Formula	Space group	System	Functional	Result
potassium europium double molybdate (KEuMo$_2$O$_8$)	P$\bar{1}$, #2	-	HSE06	theoretical direct band gap 2.95 eV
ScHf2N3	C2/m	(131) surface	r²SCAN+rVV10	workfunction 1.96 eV
Ac$_2$ZnO$_2$	I4/mmm, #139	-	r2SCAN	net magnetization 0.00 μB per atom
KNOF$_2$	Pnma, #62	-	HSE06	theoretical electronic band gap 5.09 eV
GaSnO$_2$	R$\bar{3}$m, #166	-	r2SCAN	shear modulus 62 GPa; elastic modulus 163 GPa
Cs3NaS2	Ibam	-	r²SCAN+rVV10	shear modulus 7 GPa; elastic modulus 19 GPa
Mg$_3$Ga$_3$Al(017) slab	Imm2, #44	-	r2SCAN	surface energy σ 0.72 J m⁻²
AgCdAlTe3	I-42d	temperature: 300	r²SCAN+rVV10	phonon thermal conductivity κ$_{ph}$ in the direction where it is highest, from the Boltzmann equation with r2SCAN at room temperature 1.66 W/(m·K); directionally averaged lattice thermal conductivity κ$_l$ at room temperature for a monoisotopic composition (Peierls–Boltzmann equation, r2SCAN) 1.58 W/(m·K); four-phonon scattering fraction for heat-carrying modes at room temperature from the Boltzmann transport equation with r2SCAN 21.7 %; phonon mean free path at which the normalized cumulative κ$_L$ reaches 0.5 (BTE with r2SCAN, T = 300 K) 118.4 nm; r2SCAN phonon thermal conductivity in the a direction at room temperature from Boltzmann transport theory 1.66 W/(m·K); κ$_{ph}$(300 K) parallel to b from the Peierls–Boltzmann equation at the r²SCAN level 1.66 W/(m·K)